First-principles data

Ti2AlN (space group #194), vacancy-mediated migration of Sc, on Al's site, paired with a vacancy of Al by r²SCAN (remark: this method missed its lab check; an upper bound; diffusion in real samples may be far faster) → E_a for diffusion, equilibrium c_v, vs. bulk Al 4.11 eV
silver (space group #225), vacancy-mediated migration of Ti, on Ag's site, paired with a vacancy of Ag by optB86b-vdW on r2SCAN geometries (remark: the same calculation in r2SCAN missed its lab check on differences between solutes) → activation energy of diffusion with equilibrium vacancies 1.83 eV, activation energy of diffusion at a fixed vacancy concentration 0.89 eV
titanium carbide (space group #225), vacancy-mediated migration of Bi, on Ti's site, paired with a vacancy of Ti, rich limits set by the pure elements or spontaneous vacancies, ignoring other compounds by optB86b-vdW on r2SCAN geometries (remark: the same calculation in r2SCAN missed its lab check; a lower path may be missing; diffusion in real samples may be far faster) → activation energy for diffusion including vacancy formation in the titanium-rich limit 7.51 eV, activation energy for diffusion including vacancy formation in the carbon-rich limit 6.64 eV
dimolybdenum carbide (space group #60), vacancy-mediated migration of Bi, on Mo's site, paired with a vacancy of Mo, axes a < c < b, rich limits set by the pure elements or spontaneous vacancies, ignoring other compounds by optB86b-vdW on r2SCAN geometries (remark: the same calculation in r2SCAN missed its lab check; diffusion in real samples may be far faster) → activation energy for diffusion including vacancy formation in the molybdenum-rich limit 4.76 eV, activation energy for diffusion including vacancy formation in the carbon-rich limit 4.48 eV